* bare W(110), surface W atom (bonded to H and 10 W, and to Si of the adsorbate; level with the adsorbate-free surface's top heavy atom; one of 2 alike) beside reacted SiH2(NEt2)2 (split into C8H21N2Si (on W) and H (on W)), coverage 0.67 per nm²: r2SCAN on r2SCAN+rVV10 geometries (remark: other products may be lower) atoms-in-molecules (AIM) charge on W in the ground state 0.17 e, net Bader charge of the core-ionized tungsten atom, core-hole charge included -0.47 e